DFT results

NbMoN2 [P-6m2] by WC → N(E) within ~0.2 eV of EF 0.455 states/eV per atom, mean Fermi velocity ⟨vF⟩ 4.798 10⁵ m/s
SiCN2H5BrCl2 [Pmm2], under 0.5 GPa by rev-vdW-DF2 → electron effective mass 0.31 m₀